formula; system; theory; mean length of the stretching bonds [Å]
hydroxylated α-cristobalite SiO2(101) (single silanols, 4.9 OH/nm²); "band of the O-H stretch of weakly hydrogen-bonded OH bonded to Si (the lower in wavenumber of 2 such; one mode per cell) at the reacting site before the step O-H* + BCl3 → O-BCl2* + HCl, supercell cross-section 1.6 nm²"; rev-vdW-DF2; 0.981